DFT-PBEsol gives BiTeS (C2/m, #12) (-1% biaxial strain in the (001) plane) a mean atomic volume of 29 Å3/atom.
SG4 predicts that Ta4BC (P4/mbm) has a mean atomic volume of 13 Å3/atom.
MS2 gives Cd2In3MnS8 (R-3m, #166) a mean atomic volume of 22 Å3/atom.
DFT-r2SCAN predicts that Y2InGa2N5 (I4mm, #107) has a mean atomic volume of 12 Å3/atom.
DFT-r2SCAN predicts that Rb2PdPtO4 (Amm2, #38) (-1.2% biaxial strain in the (100) plane) has a mean atomic volume of 21 Å3/atom.
DFT-r2SCAN gives MgGeSbAs (C2, #5) (C2 order with 67% unlike pairs) a mean atomic volume of 28 Å3/atom.
DFT (LDA) gives Hf2TiV2Se10 (P-3m1, #164) a mean atomic volume of 20 Å3/atom.
DFT-HSE06 predicts that Hf2Ni2Au (P4/mbm, #127) (-1% biaxial strain in the (100) plane) has a mean atomic volume of 16 Å3/atom.